Relaxed structures from a DFT study of Ag on Sn's site in SnO2 (P42/mnm)

They can include metastable forms, forms that only their symmetry keeps from distorting, and reference structures, such as a clean host or a free molecule. Many lattices were held, and may come from another functional. Learned potentials proposed many of the starting structures, and made any amorphous part.

A supercell with the defect (1 Ag, 80 O and 39 Sn atoms, charge -1, net moment 2 μB), relaxed in HSE06:
120
Lattice="9.5191 -4.7596 -6.4013 -4.7596 -9.5191 6.4013 -9.5191 4.7596 -6.4013" pbc="T T T"
O 0.943 -0.945 -11.126
O 1.47 -3.323 -9.592
O -1.469 -1.463 -9.59
Sn 0 0 -9.609
O -3.324 1.472 -9.592
O -3.834 -5.67 -8.008
O -0.921 -3.835 -8.002
O 3.832 -3.84 -7.996
Sn -2.386 -2.38 -8.003
Sn 2.379 -2.379 -8.001
O -3.847 -0.921 -7.999
O 0.923 -0.923 -7.994
O -5.694 0.923 -8
O -3.26 -8.024 -6.402
O -1.442 -6.204 -6.401
O 3.303 -6.218 -6.401
Sn -4.76 -4.768 -6.401
Sn 0 -4.757 -6.401
Sn 4.768 -4.761 -6.401
O -3.306 -3.303 -6.4
O 1.457 -3.303 -6.401
O 6.208 -3.295 -6.401
O -6.22 -1.456 -6.401
O -1.464 -1.458 -6.401
Sn -4.768 0.007 -6.401
Sn 0 0 -6.402
O -8.056 1.448 -6.402
O -3.306 1.459 -6.402
O -0.91 -8.597 -4.793
O 3.833 -8.597 -4.802
Sn -7.128 -7.151 -4.8
Sn -2.385 -7.146 -4.805
Sn 2.38 -7.14 -4.802
Sn 7.143 -7.133 -4.804
O -3.835 -5.671 -4.795
O 0.927 -5.682 -4.802
O 5.669 -5.683 -4.793
O -5.681 -3.832 -4.803
O -0.921 -3.834 -4.801
O 3.832 -3.84 -4.807
Sn -7.14 -2.38 -4.802
Sn -2.386 -2.379 -4.8
Sn 2.379 -2.38 -4.801
O -8.598 -0.927 -4.803
O -3.847 -0.921 -4.804
O 0.923 -0.923 -4.809
O -5.694 0.924 -4.803
Sn -7.152 2.391 -4.799
O -5.701 -8.573 -4.725
O -1.436 -10.992 -3.19
Sn 0.007 -9.527 -3.199
Sn 4.758 -9.518 -3.202
O -3.291 -8.056 -3.189
O 1.46 -8.063 -3.2
O 6.211 -8.061 -3.205
O -6.23 -6.197 -3.191
O -1.452 -6.218 -3.206
O 3.3 -6.216 -3.2
Sn -9.512 -4.767 -3.202
Sn -4.761 -4.758 -3.199
Sn 0.001 -4.761 -3.203
Sn 4.752 -4.753 -3.199
O -8.059 -3.303 -3.202
O -3.308 -3.302 -3.197
O 1.471 -3.322 -3.21
O -10.971 -1.458 -3.196
O -6.22 -1.456 -3.202
O -1.469 -1.463 -3.213
Sn -9.518 -0.002 -3.199
Sn -4.767 0.008 -3.203
Sn 0.001 0 -3.194
O -3.324 1.472 -3.211
O 0.94 -0.948 -1.676
Sn 2.391 -11.911 -1.601
O 0.934 -10.443 -1.599
O -5.682 -8.596 -1.593
O -0.913 -8.599 -1.598
O 3.838 -8.592 -1.599
Sn -7.138 -7.14 -1.6
Sn -2.374 -7.139 -1.602
Sn 2.379 -7.14 -1.6
O -8.592 -5.679 -1.595
O -3.838 -5.685 -1.6
O 0.921 -5.687 -1.599
O -10.429 -3.837 -1.609
O -5.686 -3.837 -1.599
O -0.925 -3.848 -1.607
Sn -11.903 -2.386 -1.597
Sn -7.139 -2.38 -1.599
Sn -2.376 -2.373 -1.598
Sn 2.368 -2.369 -1.602
O -8.593 -0.923 -1.599
O -3.851 -0.923 -1.609
O -1.453 -10.979 0
O 3.296 -10.968 0
Sn 0.008 -9.527 0
O -3.296 -8.061 0
O 1.46 -8.064 0
O -10.968 -6.225 0
O -6.216 -6.217 0
O -1.454 -6.216 0
Sn -9.528 -4.759 0
Sn -4.759 -4.762 0
Sn 0 -4.751 0
O -8.063 -3.301 0
O -3.317 -3.314 -0.001
O -1.5 -1.495 -0.001
Ag -0.001 -0.001 -0.001
O 0.934 -10.443 1.599
O -5.683 -8.596 1.593
O -0.913 -8.598 1.598
Sn -7.138 -7.14 1.6
Sn -2.374 -7.139 1.602
O -8.592 -5.68 1.595
O -3.838 -5.685 1.6
O -0.925 -3.848 1.607
O -1.437 -10.991 3.191
O -3.292 -8.056 3.189
O -6.23 -6.199 3.192
O -5.704 -8.576 4.725
